First-principles data

Within GGA-PBEsol, the (010) surface of PdTa$_4$ (space group Fmmm) (6.7 Å thick layer) is found to have a work function of 4.75 eV.
The (100) surface of AgPrSb$_2$ (space group P4/nmm) (4.3 Å thick layer) was studied in optB86b-vdW+U+SOC, where its work function equals 4.13 eV.
The (11$\bar{2}$0) surface of AlBa$_2$Pt$_2$ (space group R$\bar{3}$m) (6.5 Å thick layer) was studied in r2SCAN+SOC, where its work function equals 2.27 eV.
Within r2SCAN+D3(BJ)-ATM+SOC, the (001) surface of AuBiTe (space group P2$_1$3) (13.8 Å thick layer) is found to have a work function of 4.40 eV.
A (10-11) film of IrRh2In4 (about 8 Å thick (on the ordered crystal's own axes), with Al for the outermost In) was studied in r²SCAN, where its work function equals 4.18 eV.
The (100) surface of GeIn$_2$N$_4$Zn (space group I$\bar{4}$2m) (9.5 Å thick layer) was studied in DFT-LDA, where its work function equals 5.93 eV.
Within TM, the (100) surface of CaPt2GaSi (space group P4/nmm) (8.3 Å film) is found to have a work function of 3.94 eV.
Within r2SCAN+rVV10, the (100) surface of Ti4FeNi (space group Cmmm) (8.4 Å film) is found to have a work function of 4.07 eV.
The (110) surface of RhTa$_4$ (space group I4/m) (15.1 Å thick layer) was studied in r2SCAN+D3(BJ)-ATM, where its work function equals 4.05 eV.
Within HSE, the (100) surface of GeTi$_3$ (space group Cmcm) (9.0 Å thick layer) is found to have a work function of 2.97 eV.
The (10$\bar{1}$0) surface of Mg$_6$Sr$_2$Zn$_3$ (space group P$\bar{6}$2m) (7.4 Å thick layer) was studied in WC, where its work function equals 2.19 eV.
The (10-10) surface of BaCu2Al (space group P63/mmc) (7.4 Å film) was studied in r2SCAN+SOC, where its work function equals 3.01 eV.
The (100) surface of Co$_2$Ni$_3$Pt$_5$ (space group C2/m) (4.1 Å thick layer) was studied in GGA-PBEsol, where its work function equals 4.99 eV.
Within TASK, the (100) surface of IrSi$_3$Th (space group I4mm) (4.2 Å thick layer) is found to have a work function of 4.18 eV.
Within HSE, the (001) surface of SiTaV (space group Pnma) (15.7 Å thick layer) is found to have a work function of 4.27 eV.
The (010) surface of MoV$_3$ (space group Cmcm) (4.2 Å thick layer) was studied in HSE, where its work function equals 4.50 eV.
Within r2SCAN+D4, the (100) surface of GaIn$_2$SeTe$_2$ (space group I4mm) (4.2 Å thick layer) is found to have a work function of 4.99 eV.
Within r2SCAN+SOC, the (001) surface of CaMg4Au2 (space group P42/mnm) (8.9 Å film) is found to have a work function of 3.57 eV.
Within HSE, the (110) surface of In$_3$PdSc$_4$ (space group P4/mmm) (11.6 Å thick layer) is found to have a work function of 3.80 eV.
The (010) surface of Pb$_4$SSe$_4$Sn (space group C2/m) (6.4 Å thick layer) was studied in revTPSS, where its work function equals 3.89 eV.
The (100) surface of AuMgZn$_2$ (space group I$\bar{4}$m2) (12.2 Å thick layer) was studied in AM05, where its work function equals 3.71 eV.
Within DFT-LDA, the (110) surface of AuCuHfTi (space group P4mm) (9.3 Å thick layer) is found to have a work function of 4.17 eV.
The (100) surface of AlTaY (space group P4/nmm) (8.1 Å thick layer) was studied in vdW-DF, where its work function equals 3.03 eV.
Within GGA-PBEsol, the (110) surface of WCr8 (space group I4/mmm) (12.1 Å film) is found to have a work function of 4.90 eV.
Within TM, the (11$\bar{2}$0) surface of C$_2$Hf$_3$NbSi$_2$ (space group P3m1) (6.4 Å thick layer) is found to have a work function of 3.45 eV.
Within r²SCAN, the (100) surface of C$_2$N$_3$Ti$_3$Zr$_2$ (space group C2/m) (9.0 Å thick layer) is found to have a work function of 3.95 eV.
The (100) surface of CoNiPd (space group C2/m) (5.3 Å thick layer) was studied in HSE (remark: doubtful), where its work function equals 4.24 eV.
Within EV93, a (100) film of IrNi3B2 (about 11 Å thick ({111} on the underlying cubic axes), with Pd for the outermost Ir) is found to have a work function of 3.99 eV.
The (001) surface of Y5Ir2 (space group C2/c) (10.6 Å film) was studied in DFT-LDA, where its work function equals 2.80 eV.
A (001) thin film of Rh$_4$Sr$_3$Zn$_2$ (film thickness ~8 Å, plane indexed on the ordered lattice, Pt replacing the outermost Rh atoms) was studied in MS0, where its work function equals 2.84 eV.
The (100) surface of Fe3Ni (space group Immm) (8.6 Å film) was studied in mBEEF, where its work function equals 3.97 eV.
The (111) surface of PuRh3 (space group Pm-3m) (6.8 Å film) was studied in GGA-PBEsol, where its work function equals 4.13 eV.